Computed values

- Ba2OBrI (C2/m): HSE theoretical bandgap energy 4.6 eV
- Ra$_{3}$SrSe$_{4}$ (Cmmm), cell parameters taken from Ra$_{3}$SrS$_{4}$: DD-RSH-CAM theoretical bandgap energy 3.4 eV
- Tl$_{2}$PbBr$_{2}$I$_{2}$ (C2/m): r2SCANh theoretical bandgap energy 2.9 eV
- BaCaAuP (F$\bar{4}$3m): WC theoretical bandgap energy 0.5 eV